First-principles data

Compound  Space group  Method  Modulus of rigidity [GPa]  Young's modulus E [GPa]
Ti3Al2Si4  Amm2, no. 38  DFT-r2SCAN  104  246
Zr3CTe  Cmcm, no. 63  DFT-r2SCAN  72  183
Co5Ir2  C2/m, no. 12  DFT-r2SCAN  104  270
Pt2Ti4N3  P-3m1, no. 164  DFT-PBEsol  120  310
Li2GaAlGe2  P-4m2, no. 115  DFT-r2SCAN  55  126
Ce4AlSi3O16  P-4m2, no. 115  DFT-r2SCAN  58  156
TcSb2  Pnnm, no. 58  DFT-PBEsol  54  140
Mg8ZnN6  P63/mcm, no. 193  DFT-r2SCAN  79  194
Sc17TaMo2TcO36  P1, no. 1  DFT-r2SCAN  84  219
GdY17Ga6O36  P1  DFT-r2SCAN  68  177
In3AsSe3  Cm, no. 8  r2SCAN+rVV10  17  43
Ta2Ru3Te  I4/mmm, no. 139  DFT-r2SCAN  38  92
MgAl2Te4  I-42m, no. 121  r2SCAN+rVV10  17  43
UVO5  Pbcm  r2SCAN+U  69  181
Th2HfO6  Immm, no. 71  r2SCAN+rVV10  89  236
Ca9In3O2  C2/m  DFT-r2SCAN  27  67